Simulation summary

PBE run on TiTaAl₄ (space group Amm2), (010) surface plane, 3.9 Å thick layer finished: E_vac − EF = 4.16 eV